Computed values

Task: estimate the r2SCAN ΔSCF on r2SCAN+rVV10 geometries result for a surface Zn atom (bonded to 4 O; 1.3 Å below the adsorbate-free surface's top heavy atom; one of 3 alike) beside intact adsorbed SiHCl3 on (0001) face of wurtzite-structure ZnO after hydroxylation, carrying 5.6 OH bridges per nm² (coverage 0.92 × 10¹⁴ cm⁻²) (remark: its lab check passed, but had no case like this; the slab has an unscreened polarization field; the slab's own field lowers the top's lines by roughly 0.2 eV against the substrate's; at best metastable, as a reacted form is lower; a bond of the surface opens).
Answer: Zn 2p3/2 chemical shift referenced to the substrate's own Zn 2p3/2 line 0.63 eV and initial-state contribution to the substrate-referenced zinc 2p3/2 binding-energy shift 0.42 eV

Task: estimate the RPBE ΔSCF on r2SCAN+rVV10 geometries result for a Zn atom (in C2H5Zn; bonded to C, and to 3 Ru of the surface) of reacted ZnEt2 (split into C2H5Zn (on Ru) and C2H5 (on Ru)) on Ru(0001)-(2×2) with 0.25 ML of O in hcp sites (coverage 0.57 × 10¹⁴ cm⁻²) (remark: not checked against measurements; other products may be lower).
Answer: work-function-corrected Zn 2p3/2 core-level shift relative to Zn bonded to 2 C in gaseous ZnEt2 (adsorbate-free surface Φ added) -2.11 eV

Q: What does HSE06 ΔSCF on r2SCAN+rVV10 geometries give for a Zn atom (bonded to 2 C, and to 2 O of the surface) of intact adsorbed ZnEt2 on bare monoclinic ZrO2(-111) (coverage 0.75 per nm²) (remark: not checked against measurements)?
A: The core-level shift ΔE_B of Zn 2p3/2 referenced to Zn bonded to 2 C in isolated DEZ molecules is -2.18 eV.

Task: estimate the r2SCAN ΔSCF on r2SCAN+rVV10 geometries result for a Zn atom (bonded to 2 C) of intact adsorbed ZnEt2 on fluorinated monoclinic HfO2(-111), with 18.3 F per nm² (coverage 0.76 per nm²) (remark: not checked against measurements; the surface is metastable, as it has a lower form; a bond of the surface opens).
Answer: core-level shift ΔE_B of Zn 2p3/2 referenced to Zn bonded to 2 C in isolated DEZ molecules -0.30 eV, initial-state part of the Zn 2p3/2 shift (relative to Zn bonded to 2 C in gaseous ZnEt2) 0.69 eV and final-state (screening) part of the Zn 2p3/2 shift (relative to Zn bonded to 2 C in gaseous ZnEt2) -0.99 eV